At the r2SCAN meta-GGA level, a Ga atom (neighbours O at 1.80, 1.81, 1.87 and 1.88 Å; nearest metal Zn at 2.91 Å; 2.34 Å from the defect) at interstitial H (charge +1; as a hydroxyl; nearest metals Ga at 2.3 Å, Ga at 2.7 Å, Zn at 2.7 Å, In at 2.8 Å and Zn at 3.0 Å) in amorphous phase of InGaZnO4 (270 K/ps quench) (remark: not checked against measurements; a learned potential made the glass; without the cell's charged background, about 0.2 eV higher per unit of positive charge; with the core hole its sign may differ) shows an initial-state Ga 1s binding energy relative to the average for gallium in the defect-free film of 0.40 eV and a ΔE_B(Ga 1s, initial state) with respect to the same site in the defect-free cell of 0.52 eV.

According to r2SCAN meta-GGA, a Ga atom (with a share of the trapped electrons; neighbours O at 1.91, 1.93 and 1.95 Å; nearest metal Ga at 2.45 Å; 1.14 Å from the defect) at an O vacancy holding one H (charge -1; as H on metal; the missing O was bonded to 3 Ga; nearest metals Ga at 1.1 Å, Ga at 1.6 Å, Ga at 2.5 Å, Ga at 3.1 Å and Ga at 3.4 Å) in Ga2O3 with an amorphous structure (remark: not checked against measurements; a learned potential made the glass; metals trap two of the electrons, and in HSE06 such forms are almost never as stable as charge +1; without the cell's charged background, about 0.2 eV higher per unit of positive charge; with the core hole its sign may differ) has an initial-state Ga 1s binding energy relative to the average for gallium in the defect-free film of 0.29 eV and a ΔE_B(Ga 1s, initial state) with respect to the same site in the defect-free cell of 0.32 eV.

According to r2SCAN meta-GGA, a Ga atom (bonded to 4 O; 3.08 Å from the defect) at an O vacancy (charge +2; the missing O was bonded to 1 Ga and 3 Zn; nearest metals Zn at 2.2 Å, Zn at 2.4 Å, Ga at 2.4 Å, Zn at 2.6 Å and Ga at 3.1 Å) in amorphous In-Ga-Zn oxide (In:Ga:Zn = 1:1:4) (remark: not checked against measurements; a learned potential made the glass; without the cell's charged background, about 0.2 eV higher per unit of positive charge; with the core hole its sign may differ) has an initial-state Ga 1s binding energy relative to the average for gallium in the defect-free film of 0.36 eV and a ΔE_B(Ga 1s, initial state) with respect to the same site in the defect-free cell of 0.03 eV.

At the r2SCAN meta-GGA level, a Ga atom (bonded to 4 O; 2.84 Å from the defect) at an O vacancy holding one H (charge +1; as H on metal; the missing O was bonded to 3 Ga; nearest metals Ga at 1.8 Å, Ga at 2.0 Å, Ga at 2.1 Å, Ga at 2.8 Å and Ga at 3.4 Å) in amorphous phase of In-Ga-Zn-O with 1:4:1 cation stoichiometry (remark: not checked against measurements; a learned potential made the glass; without the cell's charged background, about 0.2 eV higher per unit of positive charge; with the core hole its sign may differ) shows an initial-state Ga 1s binding energy relative to the average for gallium in the defect-free film of -0.19 eV and a ΔE_B(Ga 1s, initial state) with respect to the same site in the defect-free cell of 0.16 eV.

According to r2SCAN meta-GGA, a Ga atom (bonded to 4 O; 3.41 Å from the defect) at interstitial H (charge -1; as a hydroxyl; nearest metals Ga at 2.3 Å, Ga at 2.5 Å, In at 2.7 Å, Ga at 2.9 Å and In at 3.1 Å) in amorphous InGaO_x (In/Ga = 1/2) (remark: not checked against measurements; a learned potential made the glass; metals trap two of the electrons, and in HSE06 such forms are almost never as stable as charge +1; without the cell's charged background, about 0.2 eV higher per unit of positive charge; with the core hole its sign may differ) has an initial-state Ga 1s binding energy relative to the average for gallium in the defect-free film of 0.12 eV and a ΔE_B(Ga 1s, initial state) with respect to the same site in the defect-free cell of -0.14 eV.

According to r2SCAN meta-GGA, a Ga atom (bonded to 4 O; 2.65 Å from the defect) at interstitial H (charge -1; as H on metal; nearest metals Ga at 1.5 Å, Ga at 2.7 Å, In at 2.8 Å, Ga at 3.0 Å and Ga at 3.0 Å) in amorphous phase of In-Ga-Zn-O with 1:2:1 cation stoichiometry (remark: not checked against measurements; a learned potential made the glass; usually not the lowest form at this charge; includes a lasting rearrangement of the glass; without the cell's charged background, about 0.2 eV higher per unit of positive charge; with the core hole its sign may differ) has an initial-state Ga 1s binding energy relative to the average for gallium in the defect-free film of -0.19 eV and a ΔE_B(Ga 1s, initial state) with respect to the same site in the defect-free cell of 0.10 eV.

According to r2SCAN meta-GGA, a Ga atom (bonded to 6 O; to 5 O without the defect; 3.97 Å from the defect) at an O vacancy holding one H (charge -1; as H on metal; the missing O was bonded to 3 In and 1 Ga; nearest metals In at 2.1 Å, Ga at 2.2 Å, In at 2.5 Å, In at 2.7 Å and In at 3.7 Å) in amorphous InGaO_x (In/Ga = 3/1) (remark: not checked against measurements; a learned potential made the glass; it may ionize in a larger cell; metals trap two of the electrons, and in HSE06 such forms are almost never as stable as charge +1; without the cell's charged background, about 0.2 eV higher per unit of positive charge; with the core hole its sign may differ) has an initial-state Ga 1s binding energy relative to the average for gallium in the defect-free film of -0.50 eV and a ΔE_B(Ga 1s, initial state) with respect to the same site in the defect-free cell of -0.54 eV.

At the r2SCAN meta-GGA level, a Ga atom (neighbours O at 1.83, 1.87 and 1.89 Å; H at 1.60 Å; nearest metal Ga at 3.14 Å; 1.6 Å from the defect) at interstitial H (charge -1; as H on metal; nearest metals Ga at 1.6 Å, In at 2.1 Å, Ga at 2.9 Å, Ga at 3.3 Å and Ga at 3.7 Å) in amorphous phase of In-Ga-Zn-O with 2:1:1 cation stoichiometry (remark: not checked against measurements; a learned potential made the glass; usually not the lowest form at this charge; includes a lasting rearrangement of the glass; without the cell's charged background, about 0.2 eV higher per unit of positive charge; with the core hole its sign may differ) shows an initial-state Ga 1s binding energy relative to the average for gallium in the defect-free film of -0.17 eV and a ΔE_B(Ga 1s, initial state) with respect to the same site in the defect-free cell of -0.23 eV.

According to r2SCAN meta-GGA, a Ga atom (bonded to 4 O; 2.71 Å from the defect) at an O vacancy (charge +2; the missing O was bonded to 2 In and 1 Ga; nearest metals Ga at 2.5 Å, In at 2.5 Å, In at 2.6 Å, Ga at 2.7 Å and In at 3.4 Å) in amorphous InGaO_x (In/Ga = 1/1) (remark: not checked against measurements; a learned potential made the glass; without the cell's charged background, about 0.2 eV higher per unit of positive charge; with the core hole its sign may differ) has an initial-state Ga 1s binding energy relative to the average for gallium in the defect-free film of 0.22 eV and a ΔE_B(Ga 1s, initial state) with respect to the same site in the defect-free cell of -0.07 eV.